Calculated properties

rhombohedral lanthanum aluminum oxide, temperature: 300, grain: 20 by r2SCAN => lattice thermal conductivity in its best direction at 300 K by the Boltzmann equation in r2SCAN 11.48 W/(m K), mean lattice thermal conductivity with one isotope of each element at 300 K by the Boltzmann equation in r2SCAN 10.15 W/(m K), share of the heat-carrying phonons' scattering that is by four-phonon collisions at 300 K by the Boltzmann equation in r2SCAN 10 %, free path beyond which half of the heat is carried at 300 K by the Boltzmann equation in r2SCAN 4.2 nm
PtO₂ (platinic oxide) (space group Fd3̄m, no. 227), temperature: 300 by r2SCAN => lattice thermal conductivity in its best direction at 300 K by the Boltzmann equation in r2SCAN 95.44 W/(m K), lattice thermal conductivity in its worst direction at 300 K by the Boltzmann equation in r2SCAN 95.44 W/(m K), ratio of the best direction's lattice thermal conductivity to the worst's at 300 K by the Boltzmann equation in r2SCAN 1.00, mean lattice thermal conductivity with one isotope of each element at 300 K by the Boltzmann equation in r2SCAN 99.53 W/(m K), mean width of the phonons, as a share of their frequency, at 300 K by the Boltzmann equation in r2SCAN 0.2 %, free path beyond which half of the heat is carried at 300 K by the Boltzmann equation in r2SCAN 265.7 nm
ordered CsK₀.₅Li₁.₅Sb (space group R3m, no. 160), temperature: 300 by r2SCAN => lattice thermal conductivity in its best direction at 300 K by the Boltzmann equation in r2SCAN 0.69 W/(m K), lattice thermal conductivity in its worst direction at 300 K by the Boltzmann equation in r2SCAN 0.39 W/(m K), ratio of the best direction's lattice thermal conductivity to the worst's at 300 K by the Boltzmann equation in r2SCAN 1.77, mean lattice thermal conductivity with one isotope of each element at 300 K by the Boltzmann equation in r2SCAN 0.62 W/(m K), mean width of the phonons, as a share of their frequency, in r2SCAN at 300 K 5.3 %, share of the lattice thermal conductivity that is tunnelling between modes in r2SCAN at 300 K 20 %
SrPbO3 (space group Cmcm), temperature: 300 by r2SCAN => lattice thermal conductivity in its best direction at 300 K by the Boltzmann equation in r2SCAN 11.84 W/(m K), lattice thermal conductivity in r2SCAN at 300 K in the worst direction 5.61 W/(m K), ratio of the lattice thermal conductivity in r2SCAN at 300 K in the best direction to that in the worst 2.1, mean lattice thermal conductivity with one isotope of each element at 300 K by the Boltzmann equation in r2SCAN 8.37 W/(m K), mean width of the phonons, as a share of their frequency, at 300 K by the Boltzmann equation in r2SCAN 2.1 %, free path beyond which half of the heat is carried at 300 K by the Boltzmann equation in r2SCAN 24.1 nm
AuInS₂ (space group R3̄m, no. 166), temperature: 300 by r2SCAN => lattice thermal conductivity in its best direction at 300 K by the Boltzmann equation in r2SCAN 16.38 W/(m K), lattice thermal conductivity in r2SCAN at 300 K in the worst direction 7.02 W/(m K), ratio of the lattice thermal conductivity in r2SCAN at 300 K in the best direction to that in the worst 2.3, mean lattice thermal conductivity with one isotope of each element at 300 K by the Boltzmann equation in r2SCAN 10.18 W/(m K), mean width of the phonons, as a share of their frequency, at 300 K by the Boltzmann equation in r2SCAN 1.6 %, share of the lattice thermal conductivity that is tunnelling between modes at 300 K by the Boltzmann equation in r2SCAN 1 %
KIrS₂ (space group R3̄m, no. 166), temperature: 300 by r2SCAN => lattice thermal conductivity in its best direction at 300 K by the Boltzmann equation in r2SCAN 19.05 W/(m K), mean lattice thermal conductivity with one isotope of each element at 300 K by the Boltzmann equation in r2SCAN 14.14 W/(m K), share of the heat-carrying phonons' scattering that is by four-phonon collisions at 300 K by the Boltzmann equation in r2SCAN 18 %, free path beyond which half of the heat is carried at 300 K by the Boltzmann equation in r2SCAN 62.5 nm
LiThCuP₂ (space group P3̄m1, no. 164), temperature: 300 by r2SCAN => lattice thermal conductivity in its best direction at 300 K by the Boltzmann equation in r2SCAN 5.11 W/(m K), lattice thermal conductivity in r2SCAN at 300 K in the worst direction 1.53 W/(m K), ratio of the lattice thermal conductivity in r2SCAN at 300 K in the best direction to that in the worst 3.4, mean lattice thermal conductivity with one isotope of each element at 300 K by the Boltzmann equation in r2SCAN 3.95 W/(m K), mean width of the phonons, as a share of their frequency, in r2SCAN at 300 K 1.5 %, share of the lattice thermal conductivity that is tunnelling between modes at 300 K by the Boltzmann equation in r2SCAN 3 %
K2LiWSb3O12 (space group P312), temperature: 300 by r2SCAN => lattice thermal conductivity in its best direction at 300 K by the Boltzmann equation in r2SCAN 3.53 W/(m K), lattice thermal conductivity in r2SCAN at 300 K in the worst direction 0.60 W/(m K), ratio of the lattice thermal conductivity in r2SCAN at 300 K in the best direction to that in the worst 5.9, mean lattice thermal conductivity with one isotope of each element at 300 K by the Boltzmann equation in r2SCAN 2.56 W/(m K), mean width of the phonons, as a share of their frequency, in r2SCAN at 300 K 3.0 %, share of the lattice thermal conductivity that is tunnelling between modes at 300 K by the Boltzmann equation in r2SCAN 10 %
ordered Rb₀.₇₅Na₀.₂₅Ge (space group Cmcm, no. 63), temperature: 300 by r2SCAN => lattice thermal conductivity in its best direction at 300 K by the Boltzmann equation in r2SCAN 0.45 W/(m K), lattice thermal conductivity in its worst direction at 300 K by the Boltzmann equation in r2SCAN 0.30 W/(m K), ratio of the best direction's lattice thermal conductivity to the worst's at 300 K by the Boltzmann equation in r2SCAN 1.52, mean lattice thermal conductivity with one isotope of each element at 300 K by the Boltzmann equation in r2SCAN 0.36 W/(m K), mean width of the phonons, as a share of their frequency, in r2SCAN at 300 K 6.0 %, share of the lattice thermal conductivity that is tunnelling between modes in r2SCAN at 300 K 36 %
ordered Cs₀.₅Rb₀.₅PdTe₂ (space group C222₁, no. 20), temperature: 300 by r2SCAN+rVV10 => lattice thermal conductivity in its best direction at 300 K by the Boltzmann equation in r2SCAN 0.32 W/(m K), mean lattice thermal conductivity with one isotope of each element at 300 K by the Boltzmann equation in r2SCAN 0.28 W/(m K), share of the heat-carrying phonons' scattering that is by four-phonon collisions at 300 K by the Boltzmann equation in r2SCAN 14 %, free path beyond which half of the heat is carried at 300 K by the Boltzmann equation in r2SCAN 9.5 nm, lattice thermal conductivity along a at 300 K by the Boltzmann equation in r2SCAN 0.20 W/(m K), lattice thermal conductivity along b at 300 K by the Boltzmann equation in r2SCAN 0.32 W/(m K)
Pb₃SnSiS₇ (space group P6₃, no. 173), temperature: 300 by r2SCAN => lattice thermal conductivity in its best direction at 300 K by the Boltzmann equation in r2SCAN 0.74 W/(m K), mean lattice thermal conductivity with one isotope of each element at 300 K by the Boltzmann equation in r2SCAN 0.52 W/(m K), share of the heat-carrying phonons' scattering that is by four-phonon collisions at 300 K by the Boltzmann equation in r2SCAN 20 %, free path beyond which half of the heat is carried at 300 K by the Boltzmann equation in r2SCAN 2.9 nm, lattice thermal conductivity along a at 300 K by the Boltzmann equation in r2SCAN 0.38 W/(m K), lattice thermal conductivity along b at 300 K by the Boltzmann equation in r2SCAN 0.38 W/(m K)
Ca₂LaSbO₆ (space group Pc, no. 7), temperature: 300 by r2SCAN => lattice thermal conductivity in its best direction at 300 K by the Boltzmann equation in r2SCAN 2.27 W/(m K), mean lattice thermal conductivity with one isotope of each element at 300 K by the Boltzmann equation in r2SCAN 2.22 W/(m K), share of the heat-carrying phonons' scattering that is by four-phonon collisions at 300 K by the Boltzmann equation in r2SCAN 15 %, free path beyond which half of the heat is carried at 300 K by the Boltzmann equation in r2SCAN 29.6 nm
Sc2GaO3(BO3) (space group P21/m), temperature: 300 by r2SCAN => lattice thermal conductivity in its best direction at 300 K by the Boltzmann equation in r2SCAN 20.52 W/(m K), lattice thermal conductivity in r2SCAN at 300 K in the worst direction 7.02 W/(m K), ratio of the lattice thermal conductivity in r2SCAN at 300 K in the best direction to that in the worst 2.9, mean lattice thermal conductivity with one isotope of each element at 300 K by the Boltzmann equation in r2SCAN 12.19 W/(m K), mean width of the phonons, as a share of their frequency, in r2SCAN at 300 K 1.1 %, share of the lattice thermal conductivity that is tunnelling between modes at 300 K by the Boltzmann equation in r2SCAN 3 %
Na3VO4 (space group P-43m), temperature: 300 by r2SCAN => lattice thermal conductivity in its best direction at 300 K by the Boltzmann equation in r2SCAN 6.83 W/(m K), lattice thermal conductivity in its worst direction at 300 K by the Boltzmann equation in r2SCAN 6.83 W/(m K), ratio of the best direction's lattice thermal conductivity to the worst's at 300 K by the Boltzmann equation in r2SCAN 1.00, mean lattice thermal conductivity with one isotope of each element at 300 K by the Boltzmann equation in r2SCAN 6.83 W/(m K), mean width of the phonons, as a share of their frequency, at 300 K by the Boltzmann equation in r2SCAN 2.0 %, share of the lattice thermal conductivity that is tunnelling between modes at 300 K by the Boltzmann equation in r2SCAN 5 %
NaZn₂InTe₄ (space group Pmn2₁, no. 31), temperature: 300 by r2SCAN => lattice thermal conductivity in its best direction at 300 K by the Boltzmann equation in r2SCAN 1.86 W/(m K), mean lattice thermal conductivity with one isotope of each element at 300 K by the Boltzmann equation in r2SCAN 1.74 W/(m K), share of the heat-carrying phonons' scattering that is by four-phonon collisions at 300 K by the Boltzmann equation in r2SCAN 17 %, free path beyond which half of the heat is carried at 300 K by the Boltzmann equation in r2SCAN 40.1 nm
orthorhombic MgGeN2 (space group Pna21), temperature: 300 by r2SCAN+rVV10 => lattice thermal conductivity in its best direction at 300 K by the Boltzmann equation in r2SCAN 71.20 W/(m K), mean lattice thermal conductivity with one isotope of each element at 300 K by the Boltzmann equation in r2SCAN 73.56 W/(m K), share of the heat-carrying phonons' scattering that is by four-phonon collisions at 300 K by the Boltzmann equation in r2SCAN 2 %, free path beyond which half of the heat is carried at 300 K by the Boltzmann equation in r2SCAN 285.4 nm
Mg₃WO₆ (space group R3, no. 146), temperature: 300 by r2SCAN => lattice thermal conductivity in its best direction at 300 K by the Boltzmann equation in r2SCAN 6.91 W/(m K), mean lattice thermal conductivity with one isotope of each element at 300 K by the Boltzmann equation in r2SCAN 6.96 W/(m K), share of the heat-carrying phonons' scattering that is by four-phonon collisions at 300 K by the Boltzmann equation in r2SCAN 4 %, free path beyond which half of the heat is carried at 300 K by the Boltzmann equation in r2SCAN 54.8 nm
YF3 (space group Cmcm), temperature: 300 by r2SCAN => lattice thermal conductivity in its best direction at 300 K by the Boltzmann equation in r2SCAN 6.61 W/(m K), lattice thermal conductivity in r2SCAN at 300 K in the worst direction 5.24 W/(m K), ratio of the lattice thermal conductivity in r2SCAN at 300 K in the best direction to that in the worst 1.3, mean lattice thermal conductivity with one isotope of each element at 300 K by the Boltzmann equation in r2SCAN 6.11 W/(m K), mean width of the phonons, as a share of their frequency, at 300 K by the Boltzmann equation in r2SCAN 2.6 %, free path beyond which half of the heat is carried at 300 K by the Boltzmann equation in r2SCAN 10.3 nm
Ca₃Zn₃W₂O₁₂ (space group Ia3̄d, no. 230), temperature: 300 by r2SCAN => lattice thermal conductivity in its best direction at 300 K by the Boltzmann equation in r2SCAN 2.34 W/(m K), mean lattice thermal conductivity with one isotope of each element at 300 K by the Boltzmann equation in r2SCAN 2.36 W/(m K), share of the heat-carrying phonons' scattering that is by four-phonon collisions at 300 K by the Boltzmann equation in r2SCAN 6 %, free path beyond which half of the heat is carried at 300 K by the Boltzmann equation in r2SCAN 42.3 nm, lattice thermal conductivity along a at 300 K by the Boltzmann equation in r2SCAN 2.34 W/(m K), lattice thermal conductivity along b at 300 K by the Boltzmann equation in r2SCAN 2.34 W/(m K)
K3Na3Sb2 (space group P21/m), temperature: 300 by r2SCAN+rVV10 => lattice thermal conductivity in its best direction at 300 K by the Boltzmann equation in r2SCAN 0.83 W/(m K), mean lattice thermal conductivity with one isotope of each element at 300 K by the Boltzmann equation in r2SCAN 0.70 W/(m K), mean width of the phonons, as a share of their frequency, in r2SCAN with dispersion forces at 300 K 5.2 %, share of the lattice thermal conductivity that is tunnelling between modes in r2SCAN with dispersion forces at 300 K 29 %, share of the heat-carrying phonons' scattering that is by four-phonon collisions at 300 K by the Boltzmann equation in r2SCAN 16 %, free path beyond which half of the heat is carried at 300 K by the Boltzmann equation in r2SCAN 10.7 nm
GaB₂P₃O₁₂ (space group C2, no. 5) by r2SCAN => lattice thermal conductivity in its best direction at 300 K by the Boltzmann equation in r2SCAN 13.95 W/(m K), free path beyond which half of the heat is carried at 300 K by the Boltzmann equation in r2SCAN 36.4 nm, mean lattice thermal conductivity with one isotope of each element at 300 K by the Boltzmann equation in r2SCAN 11.54 W/(m K), share of the heat-carrying phonons' scattering that is by four-phonon collisions at 300 K by the Boltzmann equation in r2SCAN 17 %
LiVN₂ (space group I4̄2d, no. 122), temperature: 300, grain: 20 by r2SCAN => lattice thermal conductivity in its best direction at 300 K by the Boltzmann equation in r2SCAN 26.74 W/(m K), mean lattice thermal conductivity with one isotope of each element at 300 K by the Boltzmann equation in r2SCAN 22.00 W/(m K), share of the heat-carrying phonons' scattering that is by four-phonon collisions at 300 K by the Boltzmann equation in r2SCAN 5 %, free path beyond which half of the heat is carried at 300 K by the Boltzmann equation in r2SCAN 44.2 nm
LaZnPO (space group R3̄m, no. 166), temperature: 300, grain: 20 by r2SCAN => lattice thermal conductivity in its best direction at 300 K by the Boltzmann equation in r2SCAN 10.16 W/(m K), mean lattice thermal conductivity with one isotope of each element at 300 K by the Boltzmann equation in r2SCAN 8.85 W/(m K), share of the heat-carrying phonons' scattering that is by four-phonon collisions at 300 K by the Boltzmann equation in r2SCAN 6 %, free path beyond which half of the heat is carried at 300 K by the Boltzmann equation in r2SCAN 75.9 nm
AlN (aluminium nitride) (space group F4̄3m, no. 216), temperature: 300 by r2SCAN => lattice thermal conductivity in its best direction at 300 K by the Boltzmann equation in r2SCAN 313.13 W/(m K), mean lattice thermal conductivity with one isotope of each element at 300 K by the Boltzmann equation in r2SCAN 313.46 W/(m K), share of the heat-carrying phonons' scattering that is by four-phonon collisions at 300 K by the Boltzmann equation in r2SCAN 2 %, free path beyond which half of the heat is carried at 300 K by the Boltzmann equation in r2SCAN 170.2 nm, lattice thermal conductivity along a at 300 K by the Boltzmann equation in r2SCAN 313.13 W/(m K), lattice thermal conductivity along b at 300 K by the Boltzmann equation in r2SCAN 313.13 W/(m K); vs observed: AlN (wurtzite, P63mc): thermal conductivity 2.85 W/(cm K) (300 K, highest measured value)